Computed values

Q: What does r²SCAN give for Ti2VCN2 [No. 164] (uniaxial [0001] strain of +1.6%) (remark: doubtful)?
A: The computed energy gap is 0.00 eV.

Task: estimate the PBE+D3(BJ) result for In3BP4 [No. 47].
Answer: computed energy gap 0.00 eV

Task: estimate the r²SCAN result for Ag7Cd [No. 65].
Answer: computed energy gap 0.00 eV

Measurements on CoFe (phase not stated) find a band gap of 0 eV (metallic, no gap).
Task: estimate the GGA-PBEsol result for B2 CoFe.
Answer: computed energy gap 0.00 eV

Q: What does DFT-LDA give for ordered WSe0.5Te1.5 [No. 156]?
A: The computed energy gap is 0.64 eV.

Q: What does PBE0@PBE give for ordered Ge0.5Si0.5O2 [No. 9] (biaxially strained by -0.8% in the (001) plane)?
A: The computed energy gap is 6.83 eV.

Q: What does GGA-PBE give for a 2D sheet of WMo2ReS8?
A: The computed energy gap is 0.00 eV.

Task: estimate the PBE+D3 result for ordered In0.5Ga0.5S [No. 186].
Answer: computed energy gap 0.99 eV